Cs2TiBr5I [I4mm] by evGW@r²SCAN → calculated max. energy gap near EF 4.510 eV, calculated energy separation between the highest filled and lowest empty states 4.510 eV
orthorhombic BaAu2SiSe4 [I222, orthorhombic], substitutional Sn on the Si site, site fraction 1/4 by DFT-r2SCAN → a 6.663 angstrom, b-axis lattice constant 8.145 angstrom, unit-cell edge length c 8.368 angstrom, average distance from the dopant site to its 4 nearest neighbors 2.555 angstrom, relative change in volume per atom 1.921 %
rhombohedral ordered Mg0.4Cd0.6Te [R3m, rhombohedral] by DFT-r2SCAN → a 4.614 angstrom, unit-cell edge length c 56.36 angstrom, density 4.910 g/cm3, nearest-neighbor distance averaged over all atoms 2.814 angstrom, shortest nearest-neighbor distance 2.797 angstrom
rhombohedral Cr2TiHf2N5 [R-3m, rhombohedral], neutral Ti-site vacancy, 40-atom host supercell by DFT-r2SCAN → mean outward relaxation of the nearest neighbours around the defect 0.089 angstrom, maximum host-atom displacement Δr_max 0.107 angstrom
monoclinic BaAg2VSe2S2 [C2, monoclinic] by AM05 → near-Fermi-level density of states (DOS, window half-width ≈ 0.4 eV) 0.338 states/eV per atom, near-EF spin polarization 90.28 %, largest on-site spin moment 1.040 Bohr magnetons
Ca3Y3As2PS3 [Cm] by DFT-r2SCAN (remark: doubtful) → conduction-band effective mass 0.31 mₑ
CaHOF [Pmn21], (100) surface, 8.8 Å film by DFT-HSE06 → E_vac − E_VBM 6.57 eV
monoclinic Pd2As3N [P21, monoclinic] by PET-MAD-S 1.6 (machine-learned potential) → bulk modulus K 116 GPa